Computed values

monoclinic P21/c ZrO2 co-doped with Ga (3.12%) and V (3.12%) on the cation sublattice, no applied stress, one SQS realization with cell contents Zr30GaVO64 by r²SCAN+rVV10 -> average Bader charge of Ga 2.03 e, average Bader charge of Zr 2.68 e, average Bader charge of V 2.36 e, average Bader charge of O -1.33 e
layered hexagonal (held flat) GaN with Li on 12.5% of the cation sites and P on 12.5% of the cation sites, stress-free, one quasi-random Ga36Li6P6N48 cell by r²SCAN+rVV10 -> average Bader charge of Ga 1.69 e, average Bader charge of P 3.35 e, average Bader charge of Li 0.88 e, average Bader charge of N -1.79 e
wurtzite-type GaN with beryllium substituted on 16.7% and hafnium on 16.7% of the cation sites, no applied stress, one SQS realization with cell contents Ga32Be8Hf8N48 by r²SCAN+rVV10 -> average Bader charge of Ga 1.64 e, average Bader charge of Be 1.73 e, average Bader charge of Hf 2.33 e, average Bader charge of N -1.77 e
rock salt-type GaN:Ca,Sn (4.17% Ca, 4.17% Sn, relative to all cations), no applied stress, one SQS realization with cell contents Ga44Ca2Sn2N48 by r²SCAN+rVV10 -> average Bader charge of Ga 1.74 e, average Bader charge of Sn 2.23 e, average Bader charge of Ca 1.43 e, average Bader charge of N -1.75 e
Li-Hf codoped zincblende GaN with 8.33% and 16.7% of the cations replaced, respectively, no applied stress, one SQS realization with cell contents Ga36Hf8Li4N48 by r²SCAN+rVV10 -> average Bader charge of Ga 1.63 e, average Bader charge of Li 0.88 e, average Bader charge of Hf 2.30 e, average Bader charge of N -1.68 e
wurtzite-type GaN with beryllium substituted on 4.17% and titanium on 4.17% of the cation sites, no applied stress, one SQS realization with cell contents Ga44Be2Ti2N48 by r²SCAN+rVV10 -> average Bader charge of Ga 1.67 e, average Bader charge of Be 1.74 e
layered hexagonal GaN doped with 16.7 cat% In, held flat, pinned to the wurtzite polymorph's (0001) surface mesh, biaxial in-plane strain of +3%, cation disorder from a single Ga40In8N48 SQS by r²SCAN+rVV10 -> average Bader charge of Ga 1.69 e, average Bader charge of In 1.65 e, average Bader charge of N -1.69 e